Simulation summary

rev-vdW-DF2 run on hydroxylated α-Al2O3(0001), with 15.3 bridging OH per nm², band of the umbrella of CH3 bonded to O (mixed with the antisymmetric deformation of CH3 bonded to O; 2 modes per cell) at the reacting site after the step O-H* + SiPh(OMe)3 → O-SiPh(OMe)2* + MeOH, 1.4 nm² cell (remark: not checked against measurements; the product may have lower forms) finished: infrared band strength per cell for out-of-plane polarisation = 0.7 km/mol
DFT (r2SCAN) run on Pt at the coincidence interface of Cu(111) with N-terminated WC-type TaN(0001), one solute atom per 0.66 nm², matched at 4:3 surface cells, rotated by 30°, TaN strained by -0.6% and -0.6% (remark: not checked against measurements; an idealized interface, with no sites tried inside the TaN; the fracture surfaces are metastable; the host has moments that may be an artifact) finished: free-surface segregation energy of a solute from a substitutional site in bulk Cu to the Cu fracture surface (negative if bound) = -0.16 eV
LAK on r2SCAN+rVV10 geometries run on P_Se-substituted γ-InSe (R3m) at an P fraction of 2% on the Se site, 3.4×10²⁰ cm⁻³, bulk layered crystal, periodic neutral dopants, site beside 3 In (lower half of its layer, along z), undoped r2SCAN+rVV10 lattice, site symmetry 3m, no SOC (remark: not checked against measurements; another form is close in energy, and other methods may prefer it) finished: number of free holes per dopant atom = 1
hybrid DFT (HSE06) run on As-site vacancy near the interface of Al2O3 atop As-terminated GaAs(001), 3.6 Å into the GaAs from interface 1, the upper As-terminated (001) face of GaAs against Al2O3, at a site bonded to 4 Ga (remark: one site in one model; a metastable level; the defect moves or rebonds away from this site; not converged with the cell's size; this method missed its lab check; includes rebonding) finished: vertical transition level relative to the valence band maximum of GaAs, q = -3 → -2 = 0.62 eV, structural relaxation energy after vertical charging, q = -3 to q = -2 = 0.34 eV, mass-weighted displacement ΔQ between charge states -2 and -3 = 8.7 amu^½ Å
LAK on r2SCAN geometries run on amorphous In-Ga-Zn oxide (In:Ga:Zn = 1:4:1), O atom (bonded to 1 In, 2 Ga and 1 Zn; 2.96 Å from the defect) at an O vacancy holding one H (charge -1; as H on metal; the missing O was bonded to 3 Ga; nearest metals Ga at 1.7 Å, Ga at 1.7 Å, Ga at 1.7 Å, Ga at 3.5 Å and Ga at 3.7 Å) (remark: such values missed their lab check; a learned potential made the glass; metals trap two of the electrons, and in HSE06 such forms are almost never as stable as charge +1) finished: ¹⁷O QCC (C_Q) = 2.19 MHz
binary-encounter-Bethe (BEB) theory on G0W0 levels//ωB97X-D3(BJ) run on gaseous VCl2, name: vanadium dichloride (remark: not checked against measurements) finished: σ_max (total electron-impact ionization) = 10.6 Å², electron energy E_max at peak ionization cross section = 72 eV
r2SCAN+rVV10 run on short-circuited W(110)/wurtzite Ga0.67Sc0.33N(0001)/W(110) capacitor, 8 cation planes thick, ordered alloy with zigzag chains of the rarer cation, bcc W strained to fit the film, single domain, at the interface that the polarization points away from (remark: not checked against measurements; an interface reacted) finished: Sc(film)–W(electrode) contacts per unit interface area = 14.1 per nm², minimum d(Sc–W) across the interface (film Sc, electrode W) = 2.74 Å, average length of interfacial contacts between Sc atoms of the film and W atoms of the electrode = 3.26 Å
r2SCAN+rVV10 on rev-vdW-DF2 geometries run on bare MgO(100) surface, ordered monolayer of the sulfonic acid C6H6O3S (R-SO3H → RSO3* + H*, R = phenyl, H* on a surface anion), packing density 3.79 molecules/nm², 2 per supercell (remark: this kind of calculation missed its lab check; such changes were mostly too negative) finished: work function shift ΔΦ on coating (vacuum-level step, excluding band bending) = -0.19 eV
rev-vdW-DF2 run on surface reaction CH3C(CH2)CH3_ads → CH3C(CH)CH3_ads + H_ads on RuAl(110), Al/Ru termination (remark: not checked against measurements) finished: reaction energy at infinite separation of the adsorbed species = -0.14 eV
ωB97M-V//r2SCAN+rVV10 run on hydroxylated low-quartz SiO2(0001) with 9.7 geminal Si-OH per nm², etch step (*O)SiF3 + HF(g) + H2O(g) → *OH + H2O(g) + SiF4(g) (HF breaking the last Si-O back bond, with H2O as the proton's relay; once the site has reacted with 1 HF), lateral cell area of 1.44 nm² (remark: r2SCAN+rVV10 missed its lab check on barriers; a higher saddle may lie on the way) finished: transition-state energy relative to the separated reactants = -0.02 eV
r2SCAN+rVV10 run on IrO2/o-Hf0.5Zr0.5O2/IrO2 stack in short circuit ((001)-oriented Pca2_1 film, O-terminated (100) electrodes), 8 cation planes thick, ordered alloy, rutile IrO2 strained to fit the film, abrupt single-domain model, polarization counted from cubic fluorite, with 1 O removed for each outermost cation at its top interface, polarized toward the top interface, planes counted from the interface that the polarization points away from (remark: not checked against measurements; some inner layers became tetragonal or distorted; an electrode reconstructed) finished: out-of-plane component of the cation–anion relative polar displacement for cation layer 2 = 0.07 Å, out-of-plane component of the cation–anion relative polar displacement for cation layer 3 = 0.15 Å, out-of-plane component of the cation–anion relative polar displacement for cation layer 4 = 0.16 Å, out-of-plane component of the cation–anion relative polar displacement for cation layer 5 = 0.16 Å, out-of-plane component of the cation–anion relative polar displacement for cation layer 6 = 0.16 Å, out-of-plane component of the cation–anion relative polar displacement for cation layer 7 = 0.14 Å
rev-vdW-DF2 run on the reaction SiH3SiH2SiH2* → SiH3SiH2* + SiH2* on Mo/Si-terminated tetragonal MoSi2(110) (remark: not checked against measurements; a bond is so stretched that an adsorbate may be little more than its pieces; an adsorbate has partly split) finished: reaction energy at infinite separation of the adsorbed species = -0.18 eV
DFT (r2SCAN) run on PZT 50/50 (R3m), Li_i (remark: this charge state isn't settled) finished: nearest-neighbour Li–O distance, charge state 0 = 1.98 Å
rev-vdW-DF2 run on surface reaction TiF4_ads → TiF3_ads + F_ads on Ti5Si3(0001), Si/Ti termination (remark: this method missed its lab check; the program warned about an electronic state; the saddle has no imaginary mode on a rigid slab) finished: forward barrier E_a,fwd, referenced to the adsorbed reactant = 0.01 eV
RPBE//r2SCAN+rVV10 run on β-Si3N4(0001) with respective NH2 and NH surface densities of 6.0 and 6.0 nm⁻², reaction N-AlEt2* + NH3 + NH3 → N-AlEt(NH2)* + C2H6 + NH3 (co-reactant's ligand exchange; following N-H* + AlEt3 → N-AlEt2* + C2H6; the grafted Al is bonded to one N and two NH2 of the surface), periodic cell with a 1.50 nm² cross section (remark: not checked against measurements) finished: overall reaction energy ΔE (isolated reactants → isolated products) = -1.36 eV, E_rxn at the preferred site among those considered (non-interacting reactants to non-interacting products) = -1.45 eV, pre-desorption reaction energy E_rxn (vs. separated reactants) = -1.19 eV, desorption energy for both volatile products = -0.18 eV
hybrid DFT (HSE06) run on zincblende gallium(III) phosphide, Ni_Ga, lowest-energy structure taken separately for each charge (remark: not checked against measurements) finished: lowest of the three principal elastic dipole components, charge -1, Fermi level pinned to the VBM (positive = lattice dilation) = -3.6 eV, middle principal elastic dipole moment at charge -1, Fermi level at VBM (sign convention: positive expands the crystal) = -3.6 eV, P_max(q = -1, E_F = E_VBM), largest eigenvalue of the elastic dipole tensor (positive = expansion) = 0.6 eV